DFT results

crystal, space group, system, functional, result
SnCd2GeP4, I-4, under biaxial strain of +3.6% in the (100) plane, r²SCAN, lowest optical phonon at the zone centre (negative if imaginary) 63.22 cm⁻¹
PbZnSeTe, Cc, -, AK13, mean electron effective mass 0.37 electron masses